Q: What does r2SCAN give for diffusion of the pair of substitutional P and a vacancy on Al sites along the Σ5 (310)[001] symmetric tilt grain boundary in CsCl-type RhAl (remark: not checked against measurements)?
A: The segregation energy from the same defect in bulk RhAl (negative if bound) is -1.50 eV.